First-principles data

According to r²SCAN+rVV10, monoclinic (P21/c) HfO2 with Sn on 6.25% of the cation sites (clamped to the polar phase's (111) plane at +2% biaxial strain, in its own lowest orientation, one quasi-random Hf30Sn2O64 cell) has a mean in-plane stress (positive if tensile) of -2.4 GPa.
At the r²SCAN+rVV10 level, wurtzite AlN doped with O (6.25% of anion sites), charge-compensated by cation vacancies (2.08% of cation sites) ((0001) film under -3% biaxial epitaxial strain, Al47N45O3 cell) shows a mean in-plane stress (positive if tensile) of -15.8 GPa.